According to harmonic transition-state theory on RPBE//rev-vdW-DF2, the step in which adsorbed MoO$_2$F$_2$ and adsorbed Si react to give adsorbed MoO$_2$F and adsorbed SiF on Mo(110) has a log₁₀(k$_1$/s⁻¹), forward step, per site with θ = 1 for each adsorbed reactant, T = 200 °C of 7.7, a log₁₀(k$_1$/s⁻¹), forward step, per site with θ = 1 for each adsorbed reactant, T = 300 °C of 8.6, a log₁₀(k$_1$/s⁻¹), forward step, per site with θ = 1 for each adsorbed reactant, T = 400 °C of 9.2 and a log10 of the reverse rate constant in s⁻¹ at 300 °C, per site at unit coverages of 2.5. At the harmonic transition-state theory on RPBE//rev-vdW-DF2 level, the step in which adsorbed CHCCHCHCHCHO and adsorbed O react to give adsorbed CHCCHCCHCHO and adsorbed OH on Ru(0001) shows a log₁₀(k$_1$/s⁻¹), forward step, per site with θ = 1 for each adsorbed reactant, T = 200 °C of -2.1, a log₁₀(k$_1$/s⁻¹), forward step, per site with θ = 1 for each adsorbed reactant, T = 300 °C of 0.6, a log₁₀(k$_1$/s⁻¹), forward step, per site with θ = 1 for each adsorbed reactant, T = 400 °C of 2.5 and a log10 of the reverse rate constant in s⁻¹ at 300 °C, per site at unit coverages of 3.5.